Simulation summary

Compound	Symmetry	Method	Result
HfZrZn	I4mm, no. 107	r2SCAN	electrons per atom (filled shells, Hf 5d) 3.2; band centre from the Fermi level (filled shells, Hf 5d) -1.75 eV; electrons per atom (filled shells, Zr 4d) 3.2; band centre from the Fermi level (filled shells, Zr 4d) -1.63 eV; electrons per atom (filled shells, Zn 3d) 9.9; band centre from the Fermi level (filled shells, Zn 3d) -7.37 eV
BaRh$_2$Zn	Pmmn, no. 59	r2SCAN	electrons per atom (filled shells, Ba 5p) 6.0; band centre from the Fermi level (filled shells, Ba 5p) -13.61 eV; electrons per atom (filled shells, Rh 4d) 8.6; band centre from the Fermi level (filled shells, Rh 4d) -2.15 eV; electrons per atom (filled shells, Zn 3d) 10; band centre from the Fermi level (filled shells, Zn 3d) -7.06 eV
Ag$_2$CoI$_4$	I-42m, no. 121	r2SCAN+U+rVV10	electrons per atom (filled shells, Ag 4d) 9.9; band centre from the valence band top (filled shells, Ag 4d) -2.74 eV; electrons per atom (filled shells, Co 3d) 7.3; band centre from the valence band top (filled shells, Co 3d) -4.05 eV; electrons per atom (filled shells, I 5p) 5.5; band centre from the valence band top (filled shells, I 5p) -2.13 eV
SrIn$_6$Sn	Cmmm, no. 65	r2SCAN	electrons per atom (filled shells, In 5s) 1.4; band centre from the Fermi level (filled shells, In 5s) -4.72 eV; electrons per atom (filled shells, In 5p) 1.8; band centre from the Fermi level (filled shells, In 5p) -3.03 eV; electrons per atom (filled shells, Sn 5s) 1.5; band centre from the Fermi level (filled shells, Sn 5s) -6.90 eV
SrMnOS	Pnma	r2SCAN	electrons per atom (filled shells, Mn 3d) 5.3; band centre from the valence band top (filled shells, Mn 3d) -1.85 eV; electrons per atom (filled shells, O 2p) 5.3; band centre from the valence band top (filled shells, O 2p) -3.27 eV; electrons per atom (filled shells, S 3p) 5.3; band centre from the valence band top (filled shells, S 3p) -2.58 eV
La$_2$Ru$_3$Si$_5$	P4/mnc, no. 128	r2SCAN	electrons per atom (filled shells, La 5d) 2.4; band centre from the Fermi level (filled shells, La 5d) -2.76 eV; electrons per atom (filled shells, La 4f) 0.2; band centre from the Fermi level (filled shells, La 4f) -1.88 eV; electrons per atom (filled shells, Ru 4d) 7.5; band centre from the Fermi level (filled shells, Ru 4d) -2.69 eV
C15H13BrO5S	P-1	r2SCAN+rVV10	electrons per atom (filled shells, C 2p) 2.7; band centre from the valence band top (filled shells, C 2p) -5.03 eV; electrons per atom (filled shells, H 1s) 0.7; band centre from the valence band top (filled shells, H 1s) -5.58 eV; electrons per atom (filled shells, O 2p) 4.5; band centre from the valence band top (filled shells, O 2p) -4.35 eV
HfRh6Ge3P	P-6m2	r2SCAN	electrons per atom (filled shells, Hf 5d) 2.8; band centre from the Fermi level (filled shells, Hf 5d) -3.00 eV; electrons per atom (filled shells, Rh 4d) 8.3; band centre from the Fermi level (filled shells, Rh 4d) -3.14 eV; electrons per atom (filled shells, Ge 4s) 1.3; band centre from the Fermi level (filled shells, Ge 4s) -9.83 eV
LiSrNpO$_5$	C2/c, no. 15	r2SCAN	electrons per atom (filled shells, Np 6d) 1.7; band centre from the valence band top (filled shells, Np 6d) -3.42 eV; electrons per atom (filled shells, Np 5f) 3.5; band centre from the valence band top (filled shells, Np 5f) -2.14 eV; electrons per atom (filled shells, O 2p) 4.7; band centre from the valence band top (filled shells, O 2p) -2.19 eV
CsLiAc2O4	Cmcm	r2SCAN	electrons per atom (filled shells, O 2p) 4.9; band centre from the valence band top (filled shells, O 2p) -1.17 eV
stannous sulfate (SnSO$_4$)	P-1, no. 2	r2SCAN+rVV10	electrons per atom (filled shells, Sn 5s) 1.8; band centre from the valence band top (filled shells, Sn 5s) -3.62 eV; electrons per atom (filled shells, Sn 5p) 1.0; band centre from the valence band top (filled shells, Sn 5p) -4.86 eV; electrons per atom (filled shells, S 3p) 1.2; band centre from the valence band top (filled shells, S 3p) -7.45 eV
Sr2Ag4ZnIn3	P-4m2	r2SCAN	electrons per atom (filled shells, In 5p) 2.8; band centre from the Fermi level (filled shells, In 5p) -2.09 eV
LaYCl$_6$	R-3, no. 148	r2SCAN+rVV10	electrons per atom (filled shells, La 5d) 1.5; electrons per atom (filled shells, La 4f) 0.2; band centre from the valence band top (filled shells, La 4f) -0.76 eV; electrons per atom (filled shells, Y 4d) 1.6; electrons per atom (filled shells, Cl 3p) 5.4; band centre from the valence band top (filled shells, Cl 3p) -1.02 eV
Al4Ga4Mn4Y	#139	r2SCAN	electrons per atom (filled shells, Ga 4p) 2.3; band centre from the Fermi level (filled shells, Ga 4p) -3.53 eV; electrons per atom (filled shells, Al 3p) 2.3; band centre from the Fermi level (filled shells, Al 3p) -3.86 eV
PbReO4I	Pmn21	r2SCAN	electrons per atom (filled shells, Pb 6s) 1.9; band centre from the valence band top (filled shells, Pb 6s) -6.71 eV; electrons per atom (filled shells, Pb 6p) 1.1; band centre from the valence band top (filled shells, Pb 6p) -3.54 eV; electrons per atom (filled shells, Re 5d) 3.9; band centre from the valence band top (filled shells, Re 5d) -5.96 eV
La$_8$Bi$_3$SbTe$_4$	R-3m, no. 166	r2SCAN+rVV10	electrons per atom (filled shells, La 5d) 2.1; electrons per atom (filled shells, La 4f) 0.2; band centre from the Fermi level (filled shells, La 4f) -1.94 eV; electrons per atom (filled shells, Bi 6s) 1.6; band centre from the Fermi level (filled shells, Bi 6s) -10.89 eV; electrons per atom (filled shells, Bi 6p) 3.7
Cu$_3$Pt$_3$Te$_8$	R-3m, no. 166	r2SCAN+rVV10	electrons per atom (filled shells, Te 5p) 4.3; band centre from the Fermi level (filled shells, Te 5p) -3.69 eV
Ti$_9$ZnBi$_2$	P4/mmm, no. 123	r2SCAN	electrons per atom (filled shells, Bi 6p) 3.8; band centre from the Fermi level (filled shells, Bi 6p) -4.06 eV
Y$_4$Rh$_2$Pd	I-42d, no. 122	r2SCAN	electrons per atom (filled shells, Y 4d) 1.9; band centre from the Fermi level (filled shells, Y 4d) -2.24 eV; electrons per atom (filled shells, Rh 4d) 8.5; band centre from the Fermi level (filled shells, Rh 4d) -2.47 eV; electrons per atom (filled shells, Pd 4d) 9.3; band centre from the Fermi level (filled shells, Pd 4d) -3.64 eV
Cs$_2$PbO$_3$	Cmcm, no. 63	r2SCAN	electrons per atom (filled shells, O 2p) 5.0; band centre from the valence band top (filled shells, O 2p) -1.01 eV
Fe2O3	Pna21	r2SCAN+U	electrons per atom (filled shells, Fe 3d) 5.7; band centre from the valence band top (filled shells, Fe 3d) -5.55 eV; electrons per atom (filled shells, O 2p) 5.2; band centre from the valence band top (filled shells, O 2p) -2.96 eV
Nb$_5$Zn	P4/mmm, no. 123	r2SCAN	electrons per atom (filled shells, Nb 4d) 4.3; band centre from the Fermi level (filled shells, Nb 4d) -1.71 eV; electrons per atom (filled shells, Zn 3d) 9.9; band centre from the Fermi level (filled shells, Zn 3d) -7.14 eV
Ti4VGa3	I4/mcm	r2SCAN	electrons per atom (filled shells, Ga 4p) 2.7; band centre from the Fermi level (filled shells, Ga 4p) -2.36 eV
Sc$_5$CoGa$_2$	Pbam, no. 55	r2SCAN	electrons per atom (filled shells, Sc 3d) 1.8; band centre from the Fermi level (filled shells, Sc 3d) -1.47 eV; electrons per atom (filled shells, Co 3d) 7.8; band centre from the Fermi level (filled shells, Co 3d) -2.12 eV; electrons per atom (filled shells, Ga 4s) 1.3; band centre from the Fermi level (filled shells, Ga 4s) -6.40 eV